crystal  system  method  remark  result
amorphous HfO2 with 6.7 OH per nm²  reaction O-H* + HfCpCl3 → O-HfCl3* + CpH (HfCpCl3 = trichloro(cyclopentadienyl)hafnium) at a full inhibitor layer of acetylacetone (enol) (bound by Hacac + OH* → C5H7O2* + H2O; 3.3 per nm²), less one molecule per cell,, 1.19 nm² cell, gas at 10 Pa  transition-state theory on HSE06-D3(BJ)//r2SCAN+rVV10  not checked against measurements; one patch of a glass that a learned potential made; with estimated vibrations  base-10 logarithm of the per-site net rate in s⁻¹ at 150 °C, assuming no competing reactions -11.6; base-10 logarithm of the per-site net rate in s⁻¹ at 250 °C, assuming no competing reactions -9.7; base-10 logarithm of the per-site net rate in s⁻¹ at 350 °C, assuming no competing reactions -8.5
methyl-functionalized amorphous SiO2 (model of SiOCH) with 2.8 Si-CH3/nm² and 1.4 OH/nm²  reaction O-H* + Cu(hfac)2 → O-Cu(hfac)* + Hhfac (Cu(hfac)2 = bis(hexafluoroacetylacetonato)copper), 2.90 nm² surface unit cell, gas-phase pressure of 10 Pa  transition-state theory on rev-vdW-DF2//r2SCAN+rVV10  this method missed its lab check on sticking probabilities; one patch of a glass that a learned potential made; the slab may have a lower form  base-10 logarithm of the per-site net rate in s⁻¹ at 150 °C, assuming no competing reactions -5.4; base-10 logarithm of the per-site net rate in s⁻¹ at 250 °C, assuming no competing reactions -4.8; base-10 logarithm of the per-site net rate in s⁻¹ at 350 °C, assuming no competing reactions -4.4; base-10 logarithm of the per-site net rate in s⁻¹ at 450 °C, assuming no competing reactions -4.1
bare Cu(111)  reaction [C6H5N]H* + Ru(EtCp)(NC4H4) → [C6H5N]Ru(NC4H4)* + EtCpH (Ru(EtCp)(NC4H4) = (ethylcyclopentadienyl)(pyrrolyl)ruthenium) at a full inhibitor layer of aniline (bound by aniline → C6H6N* + ½ H2; 5.4 per nm²), less one molecule per cell,, 1.48 nm² cell, gas at 10 Pa  transition-state theory on rev-vdW-DF2//r2SCAN+rVV10  not checked against measurements; a lower path may exist; from a constrained structure, not a true saddle; the final products' energy is unknown; with estimated vibrations  base-10 logarithm of the per-site net rate in s⁻¹ at 150 °C, assuming no competing reactions -66.5; base-10 logarithm of the per-site net rate in s⁻¹ at 250 °C, assuming no competing reactions -54.0; base-10 logarithm of the per-site net rate in s⁻¹ at 350 °C, assuming no competing reactions -45.4
amorphous WO3 with 4.1 OH per nm² (a model of tungsten's native oxide), carrying the product of Mo(PhEt)2 → Mo(PhEt)* + PhEt  reaction Mo(PhEt)* + H2 → Mo(H2)* + PhEt, 1.46 nm² surface unit cell, gas-phase pressure of 10 Pa  transition-state theory on r2SCAN+rVV10  not checked against measurements; a lower path may exist; from a constrained structure, not a true saddle; one patch of a glass that a learned potential made; the precursor's own reaction is doubtful; with estimated vibrations  base-10 logarithm of the per-site net rate in s⁻¹ at 150 °C, assuming no competing reactions -9.8; base-10 logarithm of the per-site net rate in s⁻¹ at 250 °C, assuming no competing reactions -7.2; base-10 logarithm of the per-site net rate in s⁻¹ at 350 °C, assuming no competing reactions -5.4; base-10 logarithm of the per-site net rate in s⁻¹ at 450 °C, assuming no competing reactions -4.1
Si(100)-(2×1) with Cl-Si-Si-Cl surface dimers (one Cl per dimer atom)  reaction Cl* + Si3H8 → SiH3* + SiH2(SiH3)Cl, 1.18 nm² surface unit cell, gas-phase pressure of 10 Pa  transition-state theory on ωB97M-V//r2SCAN+rVV10  r2SCAN+rVV10 missed its lab check on sticking probabilities; a higher saddle may lie on the way; a lower path may exist; other bonds change too; the saddle covers only part of the step  base-10 logarithm of the per-site net rate in s⁻¹ at 150 °C, assuming no competing reactions -16.1; base-10 logarithm of the per-site net rate in s⁻¹ at 250 °C, assuming no competing reactions -13.4; base-10 logarithm of the per-site net rate in s⁻¹ at 350 °C, assuming no competing reactions -11.5; base-10 logarithm of the per-site net rate in s⁻¹ at 450 °C, assuming no competing reactions -10.1
bare TiN(100)  reaction [C6H6N]* + SiH3(NSi2H6) → NSi2H6* + [C6H6N]SiH3 at a full inhibitor layer of aniline (bound by aniline → C6H6N* + ½ H2; 4.5 per nm²), 1.78 nm² cell, gas at 10 Pa  transition-state theory on r2SCAN+rVV10  not checked against measurements; a higher saddle may lie on the way; from a constrained structure, not a true saddle; its electronic state is in doubt; other bonds change too; the top may be a constrained point on the way into the layer; with estimated vibrations  base-10 logarithm of the per-site net rate in s⁻¹ at 150 °C, assuming no competing reactions -33.7; base-10 logarithm of the per-site net rate in s⁻¹ at 250 °C, assuming no competing reactions -27.9; base-10 logarithm of the per-site net rate in s⁻¹ at 350 °C, assuming no competing reactions -24.0
clean Ru(0001)  reaction [C4H11O3Si]H* + Hf(NMe2)4 → [C4H11O3Si]Hf(NMe2)3* + HNMe2 (Hf(NMe2)4 = tetrakis(dimethylamido)hafnium) at a full inhibitor layer of butyltrihydroxysilane (bound by Si(nBu)(OH)3 → SiC4H11O3* + ½ H2; 5.1 per nm²), 1.57 nm² surface unit cell, gas-phase pressure of 10 Pa  transition-state theory on rev-vdW-DF2//r2SCAN+rVV10  not checked against measurements; a product has no bond to the surface, and might desorb; an unconfirmed saddle; the separated products may be too high; with estimated vibrations  base-10 logarithm of the per-site net rate in s⁻¹ at 150 °C, assuming no competing reactions -19.8; base-10 logarithm of the per-site net rate in s⁻¹ at 250 °C, assuming no competing reactions -17.3; base-10 logarithm of the per-site net rate in s⁻¹ at 350 °C, assuming no competing reactions -15.6
clean W(110)  reaction [C7H5O2]* + MoCl5 → Cl* + [C7H5O2]MoCl4* at a full inhibitor layer of benzoic acid (bound by PhCOOH → C7H5O2* + ½ H2; 2.0 per nm²), 1.48 nm² surface unit cell, gas-phase pressure of 10 Pa  transition-state theory on optB88-vdW//r2SCAN+rVV10  not checked against measurements; from a constrained structure, not a true saddle; the product can fall back, so it assumes a further step that takes 1 s; with estimated vibrations  base-10 logarithm of the per-site net rate in s⁻¹ at 250 °C, assuming no competing reactions 0.1; base-10 logarithm of the per-site net rate in s⁻¹ at 400 °C, assuming no competing reactions -2.4; base-10 logarithm of the per-site net rate in s⁻¹ at 550 °C, assuming no competing reactions -4.4